Relaxed structures from a DFT study of the aqueous cleavage of the Si-C bond of SiF3-C2H5 (a cluster model of a low-k film, as made or after a plasma) by HF; 3 further explicit waters

They can include metastable forms and fragments. Learned potentials proposed many of the starting structures.

The reactants' complex (2 C, 4 F, 12 H, 3 O and 1 Si atoms, singlet), relaxed in B3LYP-D4 in a continuum of water:
22
pbc="F F F"
C -1.783 -0.95 0.835
C -1.147 0.451 0.89
Si 0.056 0.675 2.241
F 1.237 -0.405 2.245
F -0.607 0.551 3.694
F 0.773 2.104 2.239
F 0.41 1.834 -2.243
O -0.525 -0.797 -2.524
O 1.559 -1.517 -0.87
O 2.077 1.095 -0.654
H -2.336 -1.183 1.758
H -2.491 -1.013 -0.006
H -1.022 -1.732 0.69
H -1.919 1.231 1.018
H -0.627 0.685 -0.053
H 1.136 1.561 -1.577
H -0.345 0.164 -2.487
H -1.391 -0.903 -2.1
H 0.762 -1.374 -1.439
H 1.213 -1.873 -0.037
H 2.983 1.294 -0.94
H 1.989 0.099 -0.678

The products' complex (2 C, 4 F, 12 H, 3 O and 1 Si atoms, singlet), relaxed in B3LYP-D4 in a continuum of water:
22
pbc="F F F"
C -1.688 0.341 -1.249
C -1.909 1.46 -0.233
Si 2.08 0.996 0.295
F 1.679 1.477 -1.21
F 1.886 2.568 0.866
F 2.274 -0.591 -0.276
F 3.664 1.036 0.678
O 0.589 -2.672 -0.741
O 0.939 0.428 1.387
O -0.415 -1.713 1.339
H -1.666 0.731 -2.28
H -0.734 -0.179 -1.073
H -2.489 -0.415 -1.197
H -1.101 2.209 -0.277
H -2.86 1.988 -0.415
H 0.014 -2.568 -1.517
H -0.067 -2.197 0.469
H 1.27 -1.969 -0.821
H 0.53 1.11 1.943
H -1.938 1.069 0.796
H 0.139 -0.84 1.407
H -0.199 -2.271 2.109

An intermediate (2 C, 4 F, 12 H, 3 O and 1 Si atoms, singlet), relaxed in B3LYP-D4 in a continuum of water:
22
pbc="F F F"
C -0.261 -1.606 -0.644
C 1.158 -1.036 -0.835
Si 1.945 -0.516 0.776
F 2.33 -2.093 1.277
F 3.528 -0.099 0.89
F 0.998 -0.353 2.128
F 1.627 1.211 0.491
O -1.627 0.68 2.212
O -1.753 1.352 -1.992
O -0.762 2.082 0.26
H -0.264 -2.482 0.024
H -0.693 -1.923 -1.608
H -0.943 -0.86 -0.208
H 1.125 -0.184 -1.531
H 1.803 -1.802 -1.297
H 0.202 1.796 0.29
H -2.316 0.035 1.985
H -0.816 0.154 2.349
H -1.5 0.438 -2.204
H -1.418 1.886 -2.73
H -1.215 1.539 1.011
H -1.148 1.782 -0.643

The products' complex (2 C, 4 F, 12 H, 3 O and 1 Si atoms, singlet), relaxed in B3LYP-D4 in a continuum of water:
22
pbc="F F F"
C -2.367 0.776 0.026
C -1.798 0.541 -1.372
Si 2.186 0.522 -0.965
F 1.517 -0.04 -2.325
F 2.298 2.064 -1.552
F 3.791 0.367 -0.853
F 1.27 1.012 0.278
O 2.054 -1.149 -0.218
O -0.029 -1.941 0.897
O -0.063 -0.025 2.8
H -1.574 1.046 0.741
H -3.108 1.592 0.028
H -2.867 -0.127 0.414
H -2.593 0.298 -2.096
H -1.268 1.431 -1.748
H 0.536 -0.222 3.537
H -1.081 -0.296 -1.379
H 2.483 -1.888 -0.682
H -0.813 -1.816 0.339
H 1.147 -1.495 0.212
H -0.126 -1.293 1.646
H 0.407 0.641 2.271
